Within DD-RSH-CAM, Ba on Zr's site in ZrSiO4 (I41/amd) (remark: a further charge may be stable) is found to have a max. stable charge state q of 0.00 e and a lowest stable net charge of -2 e.

Within r²SCAN with HSE06 band edges, the point defect Nb_{Al} in luzonite Ga3AlAs4 (ordered alloy) (remark: a charge may not be stable) is found to have a max. stable charge state q of 2 e.

The point defect F_{Te} in Bi3SbTe6 (R-3m) (ordered-alloy cell, site 3a, Bi coordination number 6, mean interatomic distance to these Bi atoms 3.26 Å) was studied in DD-RSH-CAM (remark: a charge may not be stable; a further charge may be stable; this method missed its lab check), where its max. stable charge state q equals 1 e and its lowest stable net charge equals -1 e.

The point defect Sr_{Al} in In3AlAs4 (P-43m) (ordered alloy) was studied in DD-RSH-CAM (remark: a further charge may be stable; this method missed its lab check), where its max. stable charge state q equals 0.00 e and its lowest stable net charge equals -1 e.

Within r²SCAN with HSE06 band edges, the point defect Br_{O} in HfZrO4 (P-1) (ordered alloy, Wyckoff position 2i with 1 Hf, 2 Zr and 1 O neighbors at an average distance of 2.20 Å) (remark: a further charge may be stable; this method missed its lab check) is found to have a max. stable charge state q of 3 e.

Within r²SCAN with HSE06 band edges, Zr on C's site in Si2CN4 (Aea2) (remark: a further charge may be stable) is found to have a max. stable charge state q of 2 e and a lowest stable net charge of 0.00 e.

Within DD-RSH-CAM, the point defect Ga_{La} in rhombohedral LaAlO3 (R-3c) (remark: the carriers may be the host's own; a charge may not be stable) is found to have a max. stable charge state q of 2 e.

The point defect Na_{Hf} in HfO2 (Pca2_1) was studied in r²SCAN with HSE06 band edges (remark: a charge may not be stable; a further charge may be stable), where its max. stable charge state q equals 1 e.